Computed values

HfTi2Nb3N6 (hafnium titanium niobium nitride) (Pmm2) by PET-OMAD-S (machine-learned potential) -> formation energy -1.58 eV/atom